Formula; Space group; lab value; Functional; Remark; ΔEf [eV atom⁻¹]
ZrGe2N4; Cc; -; HSE06; doubtful: two programs disagree under PBEsol; -0.5
Li2Ba2BiSb; Imma; -; TM; doubtful: it includes the strain energy of another functional's geometry; -0.9
MgHfPtZn; F-43m; -; LDA; doubtful: it includes the strain energy of another functional's geometry; -0.7
La3NiSi3; Imm2; -; SevenNet-l3i5 (machine-learned potential); -; -0.7
Cd6TeS4Se; Cm; -; r2SCAN; -; -0.7
Nb2NiSi2; Immm; -; LDA; -; -0.8
cesium selenite; P-3m1; -; PBEsol; -; -1.5
arsenic dioxide; Pnma; As2O4 (phase not stated): formation enthalpy = -176 kcal/mol (298 K); r²SCAN+D4; doubtful: it includes the strain energy of another functional's geometry; -1.3
ordered Cd0.2Zn0.8O; I-4; -; r2SCAN; -; -1.5
Sc4RhNi2; R-3m; -; PBEsol; -; -0.5
Sr2AgPdNi8; P-6m2; -; MACE-MPA-0 (machine-learned potential); -; 0.0
Ta8Pb; I4/mmm; -; SevenNet-0 (machine-learned potential); -; 0.1
SrCaCu2Cl8; I422; -; PET-OMat-S (machine-learned potential); -; -1.6
Ti6Bi2N; P-3m1; -; PBEsol; -; -0.6
SrMgPd2Ga; I-4m2; -; LDA; doubtful: it includes the strain energy of another functional's geometry; -0.6
WSiC2; R3m; -; r2SCAN; -; 0.2